Calculated properties

| Compound | Space group | Theory | Direction-averaged hole mass [m_0] |
|---|---|---|---|
| SiAs4S8 | #216 | r2SCAN+rVV10, without spin-orbit coupling, averaged at 300 K, over all directions | 0.64 |